DFT results

MgAg5Al4 (space group P4/mmm), on the lattice of MgPd5Al4; DFT-LDA; density of states within about 0.2 eV of the Fermi energy 0.229 states/eV per atom
C15 Rh2Ca; r²SCAN; density of states within about 0.2 eV of the Fermi energy 1.023 states/eV per atom
Cu5NiRu2 (space group C2/m, no. 12), at a pressure of 20 GPa; r²SCAN; density of states within about 0.2 eV of the Fermi energy 0.726 states/eV per atom
Pt5Fe (space group C2/m, no. 12); GGA-PBEsol (remark: doubtful: the run may have ended in a false, metastable or unconverged electronic or spin state); density of states within about 0.2 eV of the Fermi energy 2.023 states/eV per atom
HfTi3Si2Ge2 (space group Pm), +1.5% uniaxial strain along [001], other dimensions held; r²SCAN; density of states within about 0.2 eV of the Fermi energy 0.298 states/eV per atom; E(ε) − E(0) 2.275 meV per atom; longitudinal stress in uniaxial tension (+) or compression (−) 3.179 GPa
GaAu2Zn (space group P63/mmc, no. 194), keeping the MgAu2Ga lattice; SCAN; density of states within about 0.2 eV of the Fermi energy 0.187 states/eV per atom
InNiMg5 (space group P4/mmm, no. 123), biaxial ε_∥ = +0.75%, (001) plane; N12; density of states within about 0.2 eV of the Fermi energy 0.382 states/eV per atom; mean biaxial stress (tension positive) 0.501 GPa
Ga2Au2Pd3 (space group C2/m, no. 12); HSE; density of states within about 0.2 eV of the Fermi energy 0.274 states/eV per atom